First-principles data

[r2SCAN+rVV10] amorphous Si3N4 with 4.3 NH2 and 4.3 NH per nm², carrying the product of Mo(C6H6)2 → Mo(C6H6)* + C6H6, reaction Mo(C6H6)* + H2 → MoH(C6H6)* + H* (with that H on an atom that held the fragment, with further changes of bonds), surface cell area 1.16 nm² (remark: its edge-sharing tetrahedra may be unusually reactive; one patch of a glass that a learned potential made; other bonds change too; the precursor's own reaction is doubtful; the slab has a lower form): H-N distance of the bond formed in the reaction, in the product geometry = 1.03 Å, Mo-H distance of the bond formed in the reaction, in the product geometry = 1.73 Å
[r2SCAN+rVV10] bare TiN(100), reaction HfCpCl3 → C5H4Cl3Hf* + H* (by C-H scission, with the H going to the surface's N; HfCpCl3 = trichloro(cyclopentadienyl)hafnium), 1.16 nm² cell: H-N distance of the bond formed in the reaction, in the product geometry = 1.06 Å